DFT results

r²SCAN+rVV10 with HSE06 band edges run on cubic ZrO2(110)/CsBr(110) heterostructure finished: valence offset (film less substrate) = 0.538 eV, conduction offset (film less substrate) = -0.0330 eV
r²SCAN+rVV10 with HSE06 band edges run on SiSe2(010)/AgGaSe2(101) heterostructure finished: valence offset (film less substrate) = -1.05 eV, conduction offset (film less substrate) = 0.217 eV
r²SCAN+rVV10 with HSE06 band edges run on RbTmS2(0001)/GaAs(111)B heterostructure (remark: 4f levels left out) finished: valence offset (film less substrate) = -2.05 eV, conduction offset (film less substrate) = -0.178 eV
r²SCAN+rVV10 with HSE06 band edges run on KLaO2(0001)/Ca2Pt3O8(0001) heterostructure finished: valence offset (film less substrate) = 0.154 eV, conduction offset (film less substrate) = 2.32 eV
r²SCAN+rVV10 with HSE06 band edges run on R-3m Sb2Te3(0001) on F-43m ZnS(110) finished: valence offset (film less substrate) = 1.63 eV, conduction offset (film less substrate) = -1.56 eV
r²SCAN+rVV10 with HSE06 band edges run on Fm-3m K2O(110) on P-4m2 Si3Ge(112) [diamond structure (110)] finished: valence offset (film less substrate) = -2.80 eV, conduction offset (film less substrate) = -0.407 eV
r²SCAN+rVV10 with HSE06 band edges run on K2O(111)/Li2Te(111) heterostructure finished: valence offset (film less substrate) = -0.862 eV, conduction offset (film less substrate) = -0.567 eV
r²SCAN+rVV10 with HSE06 band edges run on Ca2SnO4(010)/ZrSiO4(110) heterostructure, coincidence cell 2 finished: valence offset (film less substrate) = 0.333 eV, conduction offset (film less substrate) = -1.68 eV